Q: What does DFT (PBE) give for the (0001) facet of hexagonal Pt2Sn3 (space group #194) (6.5 Å thick) (remark: doubtful: it includes the strain energy of another functional's geometry)?
A: The surface energy σ is 0.69 J/m2.

Q: What does HSE06@PBE give for the (001) facet of monoclinic sodium antimonite (space group #15) (8.7 Å thick)?
A: The electron affinity is 2.47 eV.

Task: estimate the DFT (PBEsol) result for Fe2TeSO8F2 (space group C2).
Answer: unit-cell parameter a 7.609 Å, b-axis lattice constant 7.267 Å and c-axis lattice parameter 7.489 Å

Q: What does DFT-LDA give for the (11-20) surface of wurtzite AlN (space group P63mc) (4.7 Å film)?
A: The electron affinity is 3.67 eV.
Experimentally, AlN (wurtzite, P63mc) has an electron affinity of 1.9 eV (298 K).

Task: estimate the DFT (PBE) result for a (111) film of LiZn (about 14 Å thick, with Mg for the outermost Li).
Answer: WF 3.11 eV

Q: What does DFT-LDA give for a sheet of Ge2Sb4Se3Te5 (space group Cm) (1 layer) (remark: doubtful)?
A: The electron affinity is 5.34 eV.

Task: estimate the DFT-LDA result for a (111)-cut slab of nickel disilicide (~9 Å thick, outermost Si replaced by W).
Answer: net spin moment 0.00 Bohr magnetons per atom

Task: estimate the DFT (PBE) result for Pb replacing Al (next to 2 As and 2 P) in triclinic Ga3Al3P5As (space group #1) (site fraction 1/6).
Answer: unit-cell parameter a 3.970 Å, b-axis lattice constant 6.840 Å, c-axis lattice parameter 10.49 Å, average distance from the impurity site to the 4 nearest atoms 2.690 Å and volume change per atom 3.532 %

Task: estimate the PET-OMAD-S (machine-learned potential) result for a neutral H interstitial in SnS2 (space group Fd-3m) (24-atom cell, S-rich).
Answer: defect formation enthalpy ΔHf 0.16 eV

Q: What does DFT (PBEsol) give for the (110) facet of cubic ordered Ba0.5Ca0.5 (space group #221) (9.8 Å thick)?
A: The average nearest-neighbor distance is 3.918 Å, the distance between the top and bottom atomic planes of the slab is 6.482 Å and the shortest interatomic contact is 3.854 Å.

Task: estimate the DFT (r2SCAN) result for the (110) facet of zinc-blende scandium nitride (space group #216) (10.3 Å thick).
Answer: VBM depth below vacuum 3.72 eV

Q: What does MACE-MPA-0 (machine-learned potential) give for monoclinic Al3AsP2O12 (space group #5)?
A: The bulk modulus B0 is 24 GPa.